PBE0-D3(BJ) gives the gas-phase reaction ZnFCl → ZnCl + F a Zn-F distance to the leaving ligand in the reactant of 1.726 Å, a total Wiberg-Mayer bond order to the leaving ligand of 0.37, a relaxed force constant of the bond that breaks of 421 N/m, a Bader charge on the leaving ligand in the reactant of -0.70 e and an electronic dissociation energy to unrelaxed fragments of 495 kJ/mol.